Computed values

[r2SCAN+rVV10] WMoSi2 (space group P4mm): mean density of states in a window of roughly ±0.4 eV centred on EF = 0.303 states/eV per atom
[DFT-LDA] MgCdSSe(11-20) surface (space group No. 156), thickness t = 6.3 Å: ionization potential = 6.34 eV
[r2SCAN meta-GGA] KCd2F5 (space group Immm), (100) surface, 5.2 Å film: calculated bandgap = 3.55 eV
[HSE06 hybrid DFT] Zn2In3 (space group P4/mbm): calculated bandgap = 0.00 eV
[r2SCAN meta-GGA] Ga₃N₂P(10-10) surface (space group No. 157), thickness t = 5.1 Å: γ_surf = 0.96 J/m2
[r2SCAN meta-GGA] LaNiO₃ (space group No. 167), Hf_La, 1 of 8 replaced (remark: doubtful): energy of substitution = 0.38 eV
[r2SCAN meta-GGA] Pt₄NiCu₄, (001) surface slab, ~7 Å thick, indexed on the ordered crystal's axes, outermost Cu replaced by Ag: mean density of states in a window of roughly ±0.2 eV centred on EF = 0.922 states/eV per atom
[DFT-LDA] NaAlSe₂ (space group No. 122), Cl_Se, 1 of 16 replaced (remark: doubtful: the moment doesn't fit the electron count, so bands are partly filled on this k-mesh): total magnetization of the cell = 0.749 Bohr magnetons, largest local spin magnetic moment μ_spin = 0.065 Bohr magnetons
[GGA-PBEsol] RbAgS₃, (001) surface slab, ~10 Å thick, indexed on the ordered crystal's axes, outermost S replaced by Te: CBM depth below vacuum = 3.48 eV
[r2SCAN+D3(BJ)] Ta₂NbMoSe₈ (space group No. 187), Sb_Nb, 1 of 4 replaced: lattice parameter along the a axis = 3.439 angstrom, length of lattice vector c = 25.91 angstrom, mean distance between the dopant and its 6 nearest neighbours = 2.734 angstrom, relative variation of the volume per atom = 1.513 %
[HSE06 hybrid DFT] KNiAu₃C₆N₆ (space group No. 149): calculated largest energy gap near the Fermi level = 2.932 eV, calculated E_LUMO − E_HOMO = 2.932 eV, largest local spin magnetic moment μ_spin = 1.723 Bohr magnetons
[HSE06 hybrid DFT] PtGeS₂Se (space group No. 12), P_S (2-fold site), P doping level: 8.33%: calculated largest energy gap near the Fermi level = 1.159 eV, calculated E_LUMO − E_HOMO = 1.159 eV, total magnetization of the cell = 1 Bohr magnetons, largest local spin magnetic moment μ_spin = 0.469 Bohr magnetons
[r2SCAN meta-GGA] SrCu₇O₁₂ (space group No. 204): mean density of states in a window of roughly ±0.4 eV centred on EF = 0.427 states/eV per atom
[v2-sregTM] beta-diplatinum silicide, Al_Pt (11-fold site), Al doping level: 5.56%: mean density of states in a window of roughly ±0.4 eV centred on EF = 0.192 states/eV per atom
[vdW-DF2] ZrIrIn₅ (space group No. 123), Vac_In⁰ (11-fold site), 28 atoms per supercell, pure elements as reference (remark: doubtful: it includes the strain energy of another functional's geometry): formation enthalpy = -0.71 eV
[r2SCAN meta-GGA] Zr₃FeAl₃Si₂ (space group No. 189), Hf_Zr, Hf doping level: 16.7%: mean density of states in a window of roughly ±0.4 eV centred on EF = 0.575 states/eV per atom
[HSE06+D3(BJ)] ZrTeHI (space group No. 160): electron effective mass m* = 0.63 m_0
[HSE06 hybrid DFT] HfAs(110) surface (space group No. 63), thickness t = 10.0 Å: mean density of states in a window of roughly ±0.2 eV centred on EF = 0.395 states/eV per atom
[DFT-LDA] CsRbO(11-20) surface (space group No. 160), thickness t = 10.3 Å: ionization potential = 2.56 eV
[r2SCAN meta-GGA] Li₃Lu₃SeS₅ (space group No. 8): volume per atom = 19.9 A^3/atom
[PET-OMat-S (machine-learned potential)] RhCo₂Ni₂Al₅(101) surface (space group No. 123), thickness t = 8.4 Å: γ_surf = 2.37 J/m2
[r2SCAN+D3(BJ)] Zr₄SnSe₅Te₅ (space group No. 156), P_Se (site 5 of 5), 1 of 20 replaced: mean density of states in a window of roughly ±0.4 eV centred on EF = 0.212 states/eV per atom
[r2SCAN meta-GGA] TiNb (space group No. 129): lattice parameter along the a axis = 3.285 angstrom, length of lattice vector c = 6.513 angstrom, mass density = 6.652 g cm⁻³, mean nearest-neighbor separation = 2.813 angstrom, minimum interatomic distance = 2.802 angstrom
[optPBE-vdW] LaYPdCu(110) surface (space group No. 216), thickness t = 5.0 Å: calculated bandgap = 0.00 eV